First-principles data

| Crystal | Symmetry | Functional | Result |
|---|---|---|---|
| La2AgAlSe5 | Cmc21 | r2SCAN+rVV10 | distance to the next valence band 0.00 eV |
| ZnAu2(SO4)4 | Fdd2 | r2SCAN shifted to the HSE06 gap | refractive index at 589 nm (along a) 2.04; refractive index at 589 nm (along b) 1.71; refractive index at 589 nm (along c) 2.06 |
| SnIn2Mg3 | P4/mmm | DFT (r2SCAN) | interband ε2 (0.5 eV) 49; interband ε2 (0.75 eV) 24; interband ε2 (1 eV) 28; interband ε2 (1.25 eV) 23; interband ε2 (1.5 eV) 11; interband ε2 (2 eV) 38 |
| Ca6RhAu2 | P-62m | DFT (r2SCAN) | field gradient Vzz (Rh) 5.89 ×10²¹ V/m²; field gradient's asymmetry (Rh) 0.00 |